DFT results

P_Si at the CSL interface between B20-type CoSi(001) and WC-type TaN(0001) with Ta termination of the TaN, A = 1.54 nm² per solute, coincidence lattice of 8:21 surface meshes, azimuthal rotation 0°, TaN strained by -0.5% and -1.5% by PBEsol (remark: not checked against measurements; an idealized interface, with no sites tried inside the TaN; the interface was relaxed in a higher electronic state) => segregation energy from a substitutional site in bulk CoSi (negative if bound) (most stable site) -0.86 eV